- Cs2LiInF6 (space group P-3m1): DFT (PBEsol) volume 18 Å³ per atom
- Al4NSb3 (space group I-42m, No. 121), [110] axis strained uniaxially by +4.5%: DFT-LDA volume 22 Å³ per atom
- Zn2AgRu (space group Fm-3m, No. 225): WC volume 14 Å³ per atom
- GaAlAsSb (space group P3m1), at 2 GPa: DFT-LDA volume 24 Å³ per atom